{"compound": "ZrPd5In4(101)", "space_group": "P4/mmm", "system": "9.8 Å thin film", "method": "hybrid DFT (HSE06)", "density of states N(E) averaged over approximately EF ± 0.2 eV [states/eV per atom]": 0.401}
{"compound": "Fr2NbBr6(110)", "space_group": "Fm-3m", "system": "11.4 Å thin film", "method": "DFT (PBEsol)", "density of states N(E) averaged over approximately EF ± 0.2 eV [states/eV per atom]": 1.276}
{"compound": "Ti6Bi2N", "space_group": "P-3m1", "method": "DFT (r2SCAN)", "density of states N(E) averaged over approximately EF ± 0.2 eV [states/eV per atom]": 0.962}
{"compound": "Zr2PdAl", "system": "thin (110)-oriented layer, t ≈ 11 Å, outermost Al atoms replaced with Si", "method": "HISS", "density of states N(E) averaged over approximately EF ± 0.2 eV [states/eV per atom]": 0.556}
{"compound": "Mn2FeGe(110)", "space_group": "F-43m", "system": "8.0 Å thin film", "method": "hybrid DFT (HSE06)", "density of states N(E) averaged over approximately EF ± 0.2 eV [states/eV per atom]": 0.295, "near-EF spin polarization [%]": 10.12, "highest spin moment of any atom [μB]": 3.902}
{"compound": "Mo3Cr", "space_group": "P4/mmm", "method": "vdW-DF3-opt2", "remark": "doubtful", "density of states N(E) averaged over approximately EF ± 0.2 eV [states/eV per atom]": 0.616}
{"compound": "TiCoGe(100)", "space_group": "Pnma", "system": "12.3 Å thin film", "method": "DFT (LDA)", "density of states N(E) averaged over approximately EF ± 0.2 eV [states/eV per atom]": 0.676}
{"compound": "HfTiCu(100)", "space_group": "P4/nmm", "system": "7.6 Å thin film", "method": "PBEsol+SOC", "density of states N(E) averaged over approximately EF ± 0.2 eV [states/eV per atom]": 1.167}
{"compound": "YbNi2Ge2(100)", "space_group": "I4/mmm", "system": "4.0 Å thin film", "method": "rev-vdW-DF2", "remark": "doubtful", "density of states N(E) averaged over approximately EF ± 0.2 eV [states/eV per atom]": 0.700}
{"compound": "MgLaNiAl", "space_group": "Cmc2_1", "method": "HISS+SOC", "density of states N(E) averaged over approximately EF ± 0.2 eV [states/eV per atom]": 0.285}
{"compound": "Ta2CrS6", "space_group": "C2/m", "system": "2D sheet, 2-layer-thick film", "method": "r²SCAN+D3(BJ)", "density of states N(E) averaged over approximately EF ± 0.2 eV [states/eV per atom]": 0.266, "near-EF spin polarization [%]": -48.07, "highest spin moment of any atom [μB]": 2.654}
{"compound": "Sc2SnN", "system": "thin (11-20)-oriented layer, ~10 Å thick, indexed on the ordered crystal's axes, outermost Sc replaced by Al", "method": "DFT (PBEsol)", "density of states N(E) averaged over approximately EF ± 0.2 eV [states/eV per atom]": 0.373}